Calculated properties

With r²SCAN+rVV10, we obtain for the interface between RuAl (110) and orthorhombic perovskite-type SrHfO3 (001) a vertical distance across the interface of 1.82 Å.
Calculations on the interface between Sr (111) and orthorhombic perovskite-type LaScO3 (001) with r²SCAN+rVV10 yield a vertical distance across the interface of 1.89 Å.